Crystal, Symmetry, Functional, Result
Cs2ThO3, C2/m, DFT (r2SCAN), hole eff. mass (4° from [101̄]) 1.8 m₀; hole effective mass along b 3.2 m₀; hole eff. mass (2° from [101]) 3.8 m₀
tetragonal NiCu, P4/nmm, DFT (r2SCAN), daylight transmission at 10 nm thickness 25 %; bandwidth of hyperbolic dispersion 0.00 eV; average interband ε₂ between 800 and 2500 nm 38
tetragonal La₄BiSe₃, I4/mmm, r²SCAN+rVV10, bandwidth of hyperbolic dispersion 0.00 eV; average interband ε₂ between 800 and 2500 nm 3.0
monoclinic AlNbO₄, C2/m, hybrid DFT (HSE06), computed direct band gap 4.65 eV; computed band gap with SOC 4.52 eV